Simulation summary

- Ti$_2$Pd$_2$Au$_2$InAl in P$\bar{4}$m2, No. 115, neutral gold-on-titanium antisite defect (8-fold site), 32-atom cell, chemical potentials of the pure elements: SevenNet-0 (machine-learned potential) formation energy 1.3 eV